Simulation summary

## PtSb [P2₁/m, #11], antimony-121 Mössbauer spectra
r2SCAN meta-GGA results
δIS (Sb, rel. to InSb): -0.77 mm/s
nuclear quadrupole coupling constant of antimony: 2.71 mm/s
EFG Vzz (Sb): -6.17 ×10²¹ V/m²
EFG asymmetry parameter η at the Sb site: 0.52

## Au2GeBi [R3m]
r2SCAN meta-GGA results
R at λ = 450 nm: 73 %
R at λ = 550 nm: 75 %
R at λ = 633 nm: 74 %
R at λ = 650 nm: 74 %

## Y₄C₂F [Imma, #74]
r2SCAN meta-GGA results
rigidity modulus: 51.5 GPa
Young modulus: 128 GPa
Poisson ratio (ν): 0.24
mass per unit volume: 4.98 g cm⁻³
inverse volume compressibility: 83.5 GPa
elastic anisotropy index Aᵁ: 0.45

## ZnCuTiSc [F4̄3m, #216]
r2SCAN meta-GGA results
3d orbital population per Zn atom (occupied states): 9.9
zinc 3d band centre (filled states only, Fermi level at zero): -7.33 eV

## Sr2SmNbO6 [P21/c]
r2SCAN meta-GGA results
remark: 4f levels left out
band gap pressure coefficient: 13.5 meV/GPa
calculated change in band gap per unit volumetric strain: -1.92 eV
calculated aV (lowest direct gap): -2.74 eV
inverse volume compressibility: 143 GPa

## TlKSeO₄ [Cmcm, #63]
r2SCAN meta-GGA results
m*h,∥c: 0.52 m_e
mh* along b: 1.0 m_e
m*h,a: 6.6 m_e

## Rh6Ga5 [Immm]
r2SCAN meta-GGA results
4d orbital population per Rh atom (occupied states): 8.4
rhodium 4d band centre (filled states only, Fermi level at zero): -2.42 eV
4s orbital population per Ga atom (occupied states): 1.0
gallium 4s band centre (filled states only, Fermi level at zero): -7.47 eV
4p orbital population per Ga atom (occupied states): 2.0
gallium 4p band centre (filled states only, Fermi level at zero): -4.07 eV

## InAgTeSe [R3m, #160]
r2SCAN+rVV10 results
K0: 48 GPa

## MoRuRhPt [Pmmm]
r2SCAN meta-GGA results
product of resistivity and electron mean free path along the least favourable axis: 7.16 ×10⁻¹⁶ Ω m²

## Zn₄Mg₈La [I4/mmm, #139]
r2SCAN meta-GGA results
K0: 51 GPa

## FeEr₂Si₂ [C2/m, #12]
r2SCAN meta-GGA results
elastic modulus c44: 78.4 GPa
elastic modulus c55: 63.8 GPa
elastic modulus c66: 84.7 GPa
elastic modulus c15: -11.0 GPa
elastic modulus c25: 1.3 GPa
elastic modulus c35: 1.4 GPa

## Pd₉FeCr₂ [P4/mmm, #123]
r2SCAN meta-GGA results
remark: metallic, and in good metals electrons carry most of the heat
bulk-to-shear modulus ratio: 2.83
longitudinal wave speed cL: 4.90 km s⁻¹
transverse speed of sound: 2.40 km s⁻¹
average sound velocity: 2.69 km s⁻¹
Debye characteristic temperature: 328 K
minimum lattice thermal conductivity κ_min: 0.90 W/mK

## HfTi6Sn [Amm2]
r2SCAN meta-GGA results
closest Ti–Ti contact distance: 2.76 Å
dNN(Hf–Ti): 2.84 Å
dNN(Ti–Sn): 2.92 Å

## Sc4ZnGeC2 [P-6m2]
r2SCAN meta-GGA results
Js: 0.098 T
electron spin polarisation at εF: -1 %

## Cu₂O₃H₃Cl [Pnma, #62]
r2SCAN meta-GGA results
band gap pressure coefficient: 6.1 meV/GPa
calculated change in band gap per unit volumetric strain: -0.44 eV
calculated aV (lowest direct gap): -0.24 eV
normalized volume derivative of the magnetic moment, (V/M)(dM/dV): -0.03
inverse volume compressibility: 71.7 GPa

## Hf₃CaN₄ [P6₃/mmc, #194]
r2SCAN meta-GGA results
L* (CIELAB colour): 86
colour parameter a*: -2
CIELAB b*: 69
CIELAB chroma C*: 69